First-principles data

| formula | space group | system | method | remark | result |
|---|---|---|---|---|---|
| FeRuAl2 | I4/mmm | - | r²SCAN | - | heat of formation -0.5 eV/atom |
| HfZr2RhAu2Al3 | Amm2 | - | r²SCAN | - | unsigned quadrupole coupling constant (QCC) of Au 157 MHz; highest ν_NQR(Au) 79.2 MHz |
| PbSnTe2 | R3m | interstitial Pb, in the growth that favours it most | r2SCAN+rVV10 with HSE06 band edges | further charges may be stable | E_f(q = +2, EF = E_VBM) 1.14 eV; E_f(q = 0, EF = E_VBM) 0.92 eV |
| K3CrO4 | Fmm2 | - | r2SCAN+U | - | rms displacement of K along the a axis at 298 K 0.135 Å; K rms displacement from equilibrium along b, ⟨u_b²⟩^(1/2), at 298 K 0.141 Å; root mean square atomic displacement (K, ∥ c, 298 K) 0.150 Å; rms displacement of Cr along the a axis at 298 K 0.099 Å; Cr rms displacement from equilibrium along b, ⟨u_b²⟩^(1/2), at 298 K 0.093 Å; root mean square atomic displacement (Cr, ∥ c, 298 K) 0.105 Å |
| B-Nb2O5 | C2/c | P substitutional on Nb, growth conditions giving the lowest defect formation energy | r2SCAN with HSE06 band edges | - | formation energy with the Fermi level at midgap 2.96 eV |
| t-ZrO2(101) deposited on 6H SiC(0001)B | - | - | r2SCAN+rVV10 with HSE06 band edges | - | barrier height for holes going from ZrO2 to SiC -3.36 eV; barrier height for electrons going from SiC to ZrO2 -0.58 eV |
| Fe3Rh2 | I4/mmm | - | r2SCAN + spin-orbit coupling | - | magnetocrystalline anisotropy K 0.49 MJ/m³; anisotropy energy E_ani 0.067 meV per magnetic atom; anisotropy field 0.61 T; magnetic hardness parameter 0.39; BH_max limit 692 kJ/m³ |
| a-AlN (atomic ratio Al:N = 50:50) | - | Cu substitutional on Al, avg. over sites | HSE06 | this method missed its lab check in oxides; a learned potential made the glass | Et − EV, vertical transition 0 → -1 1.69 eV; 0 → -1 charge transition level below the conduction band bottom, atoms fixed in the relaxed structure of charge state 0 1.87 eV; Et − EV, vertical transition -1 → -2 3.21 eV; -1 → -2 charge transition level below the conduction band bottom, atoms fixed in the relaxed structure of charge state -1 0.31 eV; Et − EV, vertical transition -2 → -1 1.50 eV; -2 → -1 charge transition level below the conduction band bottom, atoms fixed in the relaxed structure of charge state -2 2.01 eV |
| CoPt3/GaN(000-1) | - | - | r²SCAN | - | energy per unit interface area 0.80 J/m2 |
| Pt2IrO6 | C2/m | 193Ir Mössbauer spectroscopy | r2SCAN+rVV10 | - | nuclear quadrupole splitting of Ir 5.43 mm/s; Ir-site Vzz 35.0 ×10²¹ V/m²; quadrupole asymmetry parameter for iridium 0.20 |
| Yb2CdPb | Fm-3m | - | r²SCAN | - | total DOS at the Fermi energy calculated with SOC 0.86 per eV per atom |
| CaV2Ir2 | I4/mmm | 193Ir Mössbauer spectroscopy | r²SCAN | - | nuclear quadrupole splitting of Ir -3.94 mm/s; Ir-site Vzz -25.6 ×10²¹ V/m²; quadrupole asymmetry parameter for iridium 0.00 |
| CaGeO3 perovskite | Pnma | antisite Ca on the Ge sublattice | DD-RSH-CAM | further charges may be stable | E(-1/0) - E_VBM 1.79 eV; E_CBM - E(-1/0) 3.39 eV |
| tetragonal PbTiO3 | P4mm | Nb on Ti's site | r2SCAN with HSE06 band edges | further charges may be stable | E(0/+1) - E_VBM 2.93 eV; E_CBM - E(0/+1) 0.13 eV |
| cubic Laves phase ThIr2 | - | - | r²SCAN | - | Ir-site Vzz -21.8 ×10²¹ V/m²; quadrupole asymmetry parameter for iridium 0.00; unsigned quadrupole coupling constant (QCC) of Ir 430 MHz; highest ν_NQR(Ir) 215 MHz |
| YbNi2Sn | Fm-3m | - | r²SCAN | - | calculated band gap 0.0 eV |
| BaYFe2O5 | P4/mmm | - | r²SCAN | - | Weiss temperature -145 K |
| La6Ir4Ag | Cmcm | - | r²SCAN | - | quadrupole asymmetry parameter for silver 0.47 |
| MgCd2PuO6 | R3 | - | r2SCAN+U | - | magnitude of the spin contribution to the plutonium magnetic moment in the presence of SOC 0.01 Bohr magnetons; total spin magnetic moment with spin-orbit coupling 0.01 μB per formula unit |
| FeAgAl2 | P4/mmm | - | r²SCAN | The state that began with all its spins parallel has lost its moments, and lies 92 meV per spin above this order in r2SCAN, which is far less than parallel spins do in the model. So its spins don't follow the model, and none of these values can be relied on | fastest spin-wave speed 150 km s⁻¹ |
| Ba4Fe3O10 | I4/mmm | - | r²SCAN | - | MFA critical temperature Tc 609 K; Weiss temperature 584 K; bandwidth of spin-wave excitations 187 meV |
| Na3Sc(BO3)2 | P21/c | at 300 K | r²SCAN | - | median lifetime of phonons carrying heat along the best-conducting direction 1.0 ps |
| K4Al3Si3O12 | P-43n | - | r²SCAN | - | magnetic moment 0.0 μ_B/atom |
| Fr2NaMoBr6 | Fm-3m | - | r2SCAN + spin-orbit coupling | - | μ_orb of Mo (spins ∥ c) -0.018 Bohr magnetons; mL(Mo) with spins along the a direction -0.018 Bohr magnetons |